Calculations on the (201) surface of antipolar orthorhombic (Pbca) Hf0.5Zr0.5O2 (long axis a, with water at a chemical potential of -1.0 eV from a free molecule's energy at 0 K, lowest termination found) with r²SCAN+rVV10 (remark: not checked against measurements) yield a surface energy of 1.88 J/m² and a water coverage of 0 H2O per nm².
Calculations on the monoclinic ZrO₂ (P21/c) (1̄01) surface (with water at a chemical potential of -1.5 eV from a free molecule's energy at 0 K, lowest termination found) with r²SCAN+rVV10 (remark: this method missed its lab check) yield a surface energy of 1.55 J/m².
With r²SCAN+rVV10, we obtain for the (110) surface of tetragonal (P42/nmc) HfO2 (indexed on the primitive cell, bare, lowest termination found) (remark: not checked against measurements) a surface energy of 2.07 J/m².
Calculations on the (210) surface of brookite (Pbca) TiO2 (long axis a, bare, lowest termination found) with r²SCAN+rVV10 (remark: not checked against measurements) yield a surface energy of 1.13 J/m².
Calculations on the (01-12) surface of α (corundum, R-3c) Al2O3 (with water at a chemical potential of -1.0 eV from a free molecule's energy at 0 K, lowest termination found) with r²SCAN+rVV10 (remark: this method missed its lab check) yield a surface energy of 1.05 J/m².
Calculations on the (100) surface of body-centred tetragonal (P42/mnm) AlN (bare, lowest termination found) with r²SCAN+rVV10 (remark: not checked against measurements) yield a surface energy of 1.94 J/m².